Simulation summary

Within HSE06, monoclinic NbTaLu₂O₈ [P2] (remark: doubtful: it includes the strain energy of another functional's geometry) is found to have an energy of mixing from LuTaO4 and LuNbO4 in the P2/c structure of 0.615 meV/atom.